Simulation summary

bare Ge(100) in the p(2×2) buckled-dimer reconstruction, Si atom (in Cl2Si; bonded to 2 Cl, and to 2 Ge of the surface) of the adsorbed product of the step SiCl3* → SiCl2* + Cl* (earlier: Si2Cl6 dissociates at its bond to SiCl3; SiCl3 = trichlorosilyl), coverage 0.78 per nm²
functional: r²SCAN ΔSCF on r²SCAN+rVV10 geometries
remark: not checked against measurements; the product may have lower forms
core-level Si 2p3/2 binding-energy shift (relative to Si bonded to 3 Cl and Si in gaseous Si2Cl6): -3.27 eV
initial-state part of the Si 2p3/2 shift (relative to Si bonded to 3 Cl and Si in gaseous Si2Cl6): -0.81 eV
final-state (screening) part of the Si 2p3/2 shift (relative to Si bonded to 3 Cl and Si in gaseous Si2Cl6): -2.46 eV

α-cristobalite SiO2(101) with 4.9 Q³ silanols/nm², Si atom (in H5O3Si2; bonded to H, O and Si, and to O of the surface) of the adsorbed product of the step O-SiH2(SiH3)* + O3 → O-SiH(SiH3)(OOOH)* (earlier: Si3H8 binds at O-H and loses SiH3 as SiH4), coverage 0.61 per nm²
functional: PBEsol ΔSCF on r²SCAN+rVV10 geometries
remark: not checked against measurements; the product may have lower forms
core-level Si 2p3/2 binding-energy shift (relative to Si bonded to 2 H and 2 Si in gaseous Si3H8): 0.96 eV

bare Rh(111), Si atom (bonded to C and 3 Cl) of intact adsorbed SiMeCl3, coverage 1.01 per nm²
functional: RPBE ΔSCF on r²SCAN+rVV10 geometries
remark: not checked against measurements; at best metastable, as a reacted form is lower
core-level Si 2p3/2 binding-energy shift (relative to Si bonded to C and 3 Cl in gaseous SiMeCl3, after adding the adsorbate-free surface's work function): -1.31 eV

β-Ga2O3 (010) surface without adsorbates, Si atom (bonded to 3 C and Cl) of intact adsorbed SiMe3Cl, coverage 0.73 per nm²
functional: r²SCAN ΔSCF on r²SCAN+rVV10 geometries
remark: not checked against measurements; the surface is metastable, as it has a lower form; at best metastable, as a reacted form is lower
core-level Si 2p3/2 binding-energy shift (relative to Si bonded to 3 C and Cl in gaseous SiMe3Cl): 0.76 eV
initial-state part of the Si 2p3/2 shift (relative to Si bonded to 3 C and Cl in gaseous SiMe3Cl): 1.76 eV
final-state (screening) part of the Si 2p3/2 shift (relative to Si bonded to 3 C and Cl in gaseous SiMe3Cl): -1.00 eV

bare TiO2 rutile (110) surface, Si atom (in C3H9Si; bonded to 3 C, and to O of the surface) of reacted SiMe3Cl (split into C3H9Si (on O) and Cl (on Ti)), coverage 0.87 per nm²
functional: r²SCAN ΔSCF on r²SCAN+rVV10 geometries
remark: not checked against measurements; other products may be lower
core-level Si 2p3/2 binding-energy shift (relative to Si bonded to 3 C and Cl in gaseous SiMe3Cl): -0.81 eV
initial-state part of the Si 2p3/2 shift (relative to Si bonded to 3 C and Cl in gaseous SiMe3Cl): 0.38 eV
final-state (screening) part of the Si 2p3/2 shift (relative to Si bonded to 3 C and Cl in gaseous SiMe3Cl): -1.19 eV

bare Cu(111), Si atom (in SiH2; bonded to 2 H, and to 3 Cu of the surface) of the adsorbed product of the step SiH3* → SiH2* + H* (earlier: SiH4 dissociates at its bond to H), coverage 1.14 per nm²
functional: r²SCAN ΔSCF on r²SCAN+rVV10 geometries
remark: not checked against measurements; the product may have lower forms
core-level Si 2p3/2 binding-energy shift (relative to Si bonded to 4 H in gaseous SiH4, after adding the adsorbate-free surface's work function): -3.09 eV
initial-state part of the Si 2p3/2 shift (relative to Si bonded to 4 H in gaseous SiH4, after adding the adsorbate-free surface's work function): 1.12 eV
final-state (screening) part of the Si 2p3/2 shift (relative to Si bonded to 4 H in gaseous SiH4, after adding the adsorbate-free surface's work function): -4.21 eV

AlN(10-10), with one OH on each top Al and one H on each top N, Si atom (in SiH3; bonded to 3 H, and to O of the surface) of the adsorbed product of the step O-H* + SiH3(NiPr2) → O-SiH3* + HNiPr2, coverage 1.08 per nm²
functional: PBEsol ΔSCF on r²SCAN+rVV10 geometries
remark: not checked against measurements; the surface is metastable, as it has a lower form; the product may have lower forms
core-level Si 2p3/2 binding-energy shift (relative to Si bonded to 3 H and N in gaseous SiH3(NiPr2)): -0.37 eV

β-Si3N4 (0001) surface without adsorbates, Si atom (in Cl4Si2; bonded to Cl and Si, and to 3 N of the surface) of reacted Si2Cl6 (split into Cl4Si2 (on N and Si) and 2 × Cl (on Si)), coverage 0.67 per nm²
functional: PBEsol ΔSCF on r²SCAN+rVV10 geometries
remark: not checked against measurements; the surface is metastable, as it has a lower form; other products may be lower
core-level Si 2p3/2 binding-energy shift (relative to Si bonded to 3 Cl and Si in gaseous Si2Cl6): -0.79 eV

pristine TiN(100), Si atom (in Cl3Si; bonded to 3 Cl, and to Ti of the surface; one of 2 alike) of the adsorbed product of the step Si2Cl6 → SiCl3* + SiCl3* (SiCl3 = trichlorosilyl), coverage 0.86 per nm²
functional: PBEsol ΔSCF on r²SCAN+rVV10 geometries
remark: not checked against measurements; the product may have lower forms
core-level Si 2p3/2 binding-energy shift (relative to Si bonded to 3 Cl and Si in gaseous Si2Cl6, after adding the adsorbate-free surface's work function): -4.29 eV

hydroxylated wurtzite ZnO(0001), with 5.6 bridging OH per nm², Si atom (in ClH2Si; bonded to 2 H and Cl, and to O of the surface) of reacted SiH2Cl2 (split into ClH2Si (on O) and Cl (on Zn)), coverage 0.92 per nm²
functional: HSE06 ΔSCF on r²SCAN+rVV10 geometries
remark: not checked against measurements; the slab has an unscreened polarization field; other products may be lower
core-level Si 2p3/2 binding-energy shift (relative to Si bonded to 2 H and 2 Cl in gaseous SiH2Cl2): -3.84 eV

F-terminated monoclinic HfO2(001) (7.6 bridging F/nm²), Si atom (in F3Si; bonded to 3 F, and to O of the surface) of reacted SiF4 (split into F3Si (on Hf and O) and F (on Hf)), coverage 0.95 per nm²
functional: r²SCAN ΔSCF on r²SCAN+rVV10 geometries
remark: not checked against measurements; one of several forms of this termination; the surface is metastable, as it has a lower form; other products may be lower
core-level Si 2p3/2 binding-energy shift (relative to Si bonded to 4 F in gaseous SiF4): -1.54 eV
initial-state part of the Si 2p3/2 shift (relative to Si bonded to 4 F in gaseous SiF4): 0.20 eV
final-state (screening) part of the Si 2p3/2 shift (relative to Si bonded to 4 F in gaseous SiF4): -1.74 eV

clean α-Al2O3(1-102) slab, Si atom (bonded to 3 C and Cl) of intact adsorbed SiMe3Cl, coverage 0.82 per nm²
functional: r²SCAN ΔSCF on r²SCAN+rVV10 geometries
remark: not checked against measurements; at best metastable, as a reacted form is lower
core-level Si 2p3/2 binding-energy shift (relative to Si bonded to 3 C and Cl in gaseous SiMe3Cl): 0.03 eV
initial-state part of the Si 2p3/2 shift (relative to Si bonded to 3 C and Cl in gaseous SiMe3Cl): 0.91 eV
final-state (screening) part of the Si 2p3/2 shift (relative to Si bonded to 3 C and Cl in gaseous SiMe3Cl): -0.88 eV